crystal; space group; case; functional; result
Pt5La; P6/mmm; -; LDA (VWN); density of states N(E) averaged over approximately E_F ± 0.2 eV 0.714 states/eV per atom
ordered Hf0.5Ti0.5O2; Pc; constrained to the HfZrO4 lattice; LDA+U; harmonic mean of the directional hole effective masses 2.030 m0
TiSiC2; P63mc; -; DFT (PBEsol); computed minimum direct band gap 1.159 eV
CoTe2; -; two-dimensional (2D) nanosheet, in-plane ε_xx = ε_yy = +1%; MS2; density of states N(E) averaged over approximately E_F ± 0.2 eV 0.626 states/eV per atom